Calculated properties

Calculations on CsCl-type CdCa with PBEsol yield a calculated density of 4.728 g cm⁻³, an average nearest-neighbour interatomic distance of 3.264 Å, a lattice constant a of 3.769 Å and an average distance from the Ca site to its 8 nearest neighbors of 3.264 Å. In experiments on it, a = 3.83 Å (bcc).